Calculated properties

Task: estimate the LAK on r2SCAN geometries result for an O atom (bonded to 2 In and 1 Ga; 3.68 Å from the defect) at an O vacancy (charge +2; the missing O was bonded to 1 In and 2 Ga; nearest metals In at 2.0 Å, Ga at 2.7 Å, Ga at 3.0 Å, Ga at 3.2 Å and Ga at 3.7 Å) in low-density a-InGaZnO$_4$ model with ρ = 4.75 g·cm⁻³ (remark: such values missed their lab check; a learned potential made the glass; includes a lasting rearrangement of the glass).
Answer: ¹⁷O C_Q 3.64 MHz